First-principles data

We ran r2SCAN meta-GGA on N on O's site next to a vacancy of O in monoclinic ZrO2 [P21/c] (in its lowest form at each charge) (remark: not checked against measurements) and found that its transition level above valence band (+1/0) is 3.20 eV, its pressure coefficient of the transition level's height above the valence band (+1/0) is 0 meV/GPa and its pressure coefficient of the transition level's depth below the conduction band (+1/0) is 1 meV/GPa.